Simulation summary

CdTiCl$_6$, Hf substitutional on Ti (Hf$_{Ti}$) in a sheet, substitution level 1/4 by PBE => CBM depth below vacuum 5.64 eV